{"compound": "tetragonal VRhPt6", "space_group": "P4/mmm, No. 123", "method": "r2SCAN meta-GGA", "D(EF) [per eV per atom]": 1.30}